With PBE, we obtain for cadmium zinc indium oxide (CdZnIn4O8) (No. 216) (+1.5% strain applied along the [001] axis) a mean electron mass of 0.16 m_e.

With r²SCAN, we obtain for ordered PbS0.5Se0.5 (No. 25) (remark: doubtful) a mean electron mass of 0.15 m_e.

Calculations on Sc2Ge2S5 (No. 164) with GLLB-SC yield a mean electron mass of 0.41 m_e.

With PBE, we obtain for ordered Cd0.5Mg0.5Te (No. 156) a mean electron mass of 0.12 m_e.

With PBE, we obtain for Cs2Pb2Cl3Br3 (No. 115) ((001) plane strained biaxially by +3%) a mean electron mass of 0.28 m_e.

With PBEsol, we obtain for Cu2CdSiTe4 (No. 121) (4 GPa) a mean electron mass of 0.19 m_e.

With rev-vdW-DF2, we obtain for tin lead bromide (SnPbBr4) (No. 10) a mean electron mass of 0.39 m_e.

Calculations on ordered Zr0.75Hf0.25O2 (No. 123) (6 GPa) with PBE+rVV10L yield a mean electron mass of 0.81 m_e.

With r²SCAN, we obtain for TiSi3O8 (No. 12) (remark: doubtful) a mean electron mass of 2.57 m_e.

Calculations on strontium lead hafnium oxide (SrPbHf2O6) (No. 123) with r²SCAN (remark: doubtful) yield a mean electron mass of 0.82 m_e.

With PBEsol, we obtain for CaTaBiO6 (F-43m) a mean electron mass of 0.28 m_e.

Calculations on B2NP (No. 187) with r2SCAN+D3(BJ) yield a mean electron mass of 0.12 m_e.

With PBE, we obtain for HgZnS2 (P3m1) a mean electron mass of 0.07 m_e.

Calculations on ordered Sn0.5Si0.5O2 (No. 4) (uniaxial strain ∥ [001]: +1.5%, transverse dimensions constant) with PBE yield a mean electron mass of 0.63 m_e.

Calculations on TiGeSiO6 (No. 3) ((001) plane strained biaxially by -3%) with PBEsol yield a mean electron mass of 2.80 m_e.

Calculations on indium scandium aluminum nitride (InSc2AlN4) (No. 115) ((001) plane strained biaxially by +1.5%) with PBEsol yield a mean electron mass of 0.30 m_e.

Calculations on strontium lead titanium oxide (SrPbTi2O6) (No. 44) (-1.5% strain applied along the [001] axis) with PBE+U yield a mean electron mass of 0.82 m_e.

Calculations on chromic fluoride (No. 167) with r²SCAN (remark: doubtful) yield a mean electron mass of 1.89 m_e.

With PBE, we obtain for copper indium aluminum oxide (Cu2InAlO4) (No. 44) ((100) plane strained biaxially by +0.5%) a mean electron mass of 0.51 m_e.

Calculations on gallium scandium antimonide (Ga3Sc2Sb5) (No. 44) with vdW-DF-C09 yield a mean electron mass of 0.50 m_e.

With PBE, we obtain for ordered Sc0.5In0.5N (No. 156) a mean electron mass of 0.54 m_e.

With PBEsol, we obtain for rubidium sodium oxide (RbNaO) (No. 129) a mean electron mass of 0.38 m_e.

Calculations on NaPF4 (No. 63) (cell parameters taken from NaBF4) with PBEsol yield a mean electron mass of 1.38 m_e.

With WC, we obtain for aluminum indium oxide (AlInO3) (No. 148) a mean electron mass of 0.27 m_e.